| Compound | Symmetry | Theory | Result | experiment |
|---|---|---|---|---|
| Ba2SeO5 | I4mm | HSE06 | theoretical Eg (direct) 3.86 eV | - |
| tetragonal Na10O3Cl4 | I4/mmm | HSE06 | theoretical Eg (direct) 3.57 eV | - |
| Sc2TeO6 | P321 | HSE06 | theoretical Eg (direct) 5.07 eV | - |
| tetragonal AgCd2AlSe4 | I-42m | HSE06 | theoretical Eg (direct) 1.82 eV | - |
| triclinic Ba3Sb2O6 | P-1 | HSE06 | theoretical Eg (direct) 3.81 eV | - |
| post-perovskite CaPtO3 | - | HSE06 | theoretical Eg (direct) 3.21 eV; theoretical fundamental gap including spin–orbit effects 3.14 eV | - |
| rhombohedral Ca3In(BO3)3 | R-3 | HSE06 | theoretical Eg (direct) 5.42 eV; theoretical fundamental gap including spin–orbit effects 5.33 eV | - |
| AgMg2F5 | Cmmm | HSE06 | theoretical Eg (direct) 4.86 eV; ρ_calc 4.31 g/cm³; decomposition energy ΔEd (compound minus competing phases) 40 meV/atom | - |
| Na3InCl6 | P-31c | HSE06 | theoretical Eg (direct) 5.41 eV; theoretical fundamental gap including spin–orbit effects 5.36 eV | - |
| monoclinic Tl3S2 | Pm | HSE06 | theoretical Eg (direct) 0.94 eV | - |
| monoclinic Ag2Ga2TeS3 | C2 | HSE06 | theoretical Eg (direct) 1.97 eV | - |
| orthorhombic LiNi2O4 | Imma | HSE06 | theoretical Eg (direct) 2.51 eV; ρ_calc 4.90 g/cm³ | - |
| orthorhombic RbNa2P | Pmmn | HSE06 | theoretical Eg (direct) 0.88 eV | - |
| SiP2O7 | P63/m | HSE06 | theoretical Eg (direct) 8.27 eV | - |
| orthorhombic LaSbS3 | Pna2_1 | HSE06 | theoretical Eg (direct) 0.71 eV | - |
| tetragonal Cd2OTe | I-42d | HSE06 | theoretical Eg (direct) 0.65 eV | - |
| trigonal SrNiTeO6 | P312 | HSE06 | theoretical Eg (direct) 3.33 eV; ρ_calc 5.20 g/cm³; decomposition energy ΔEd (compound minus competing phases) 54 meV/atom | - |
| orthorhombic Sr3AlAs3 | Cmce | HSE06 | theoretical Eg (direct) 1.59 eV; theoretical fundamental gap including spin–orbit effects 1.52 eV | - |
| monoclinic Bi3InS6 | P2_1/m | HSE06 | theoretical Eg (direct) 1.78 eV; theoretical fundamental gap including spin–orbit effects 1.38 eV | - |
| cubic Mg2FeH6 (magnesium iron hydride) | Fm-3m | HSEsol | theoretical Eg (direct) 4.14 eV; ρ_calc 2.93 g/cm³ | density 2.76 g/cm³ |
| Ruddlesden–Popper Ba3Zr2O7 | - | r2SCAN | theoretical Eg (direct) 3.83 eV | - |
| orthorhombic Fe2TeO6 (iron tellurate) | Pbcn | r²SCAN+U | theoretical Eg (direct) 2.40 eV | - |
| Rb2PbSe2 | P21/c | HSE06 | theoretical Eg (direct) 2.05 eV | - |
| beta-sodium monouranate | Pbca | HSE06 | theoretical Eg (direct) 4.08 eV; theoretical fundamental gap including spin–orbit effects 3.48 eV | - |
| rhombohedral K2Ti(OH)6 | R-3 | HSE06 | theoretical Eg (direct) 5.40 eV | - |
| tetragonal Ba3Sn2 | P4_32_12 | HSE06 | theoretical Eg (direct) 0.92 eV; theoretical fundamental gap including spin–orbit effects 0.70 eV | - |
| double perovskite Ba2ScNbO6 | Fm-3m | HSE06 | theoretical Eg (direct) 4.23 eV | - |
| monoclinic Ba6Sc2Ga4O15 | P2/c | HSE06 | theoretical Eg (direct) 5.14 eV | - |
| rhombohedral LiAgF2 | R-3m | HSE06 | theoretical Eg (direct) 5.02 eV | - |
| orthorhombic SrBr2 (strontium bromide) | Pnma | HSE06 | theoretical Eg (direct) 5.64 eV | - |
| orthorhombic ZrSnTe4 | Cmc2_1 | HSE06 | theoretical Eg (direct) 0.70 eV | - |
| tetragonal Mg2CdZnS4 | I-42m | HSE06 | theoretical Eg (direct) 3.50 eV; theoretical fundamental gap including spin–orbit effects 3.48 eV | - |